Computed values

Formula & Space group & Method & Frequency of the lowest Γ-point optical mode [cm⁻¹] & Highest zone-centre phonon wavenumber with the longitudinal-optical (LO) correction [cm⁻¹] & Dielectric factor 1/ε∞ − 1/ε0 in the Fröhlich coupling \\
\hline
sulvanite-type copper tantalum selenide & No. 215 & r2SCAN+rVV10 & 74 & 285 & 0.0053 \\